cubic Ag₃SbO₄ (P4̄3n, #218), ε_[110] = +2%, uniaxial
functional: HSE12
remark: doubtful
calculated minimum direct band gap: 1.319 eV

hexagonal CdScAu₂Si₂ (P6̄m2, #187)
functional: PBEsol
electronic density of states near the Fermi level (within about 0.2 eV): 0.314 states/eV per atom
Hill shear modulus: 52.24 GPa
E_Hill: 136.4 GPa
elastic tensor component C11: 214.7 GPa
elastic tensor component C12: 104.2 GPa
elastic tensor component C13: 75.25 GPa